r2SCAN+rVV10 gives a free-standing (-111) slab of monoclinic (P21/c) ZrO2 with 6 cation layers (bare, doped with 1 Si for Zr per 44 Å² cell, dopants in the outermost cation layer) (remark: this method missed its lab check) a dopant segregation energy referenced to the film's central layers (negative when segregation is favoured) of -1.146 eV per Si.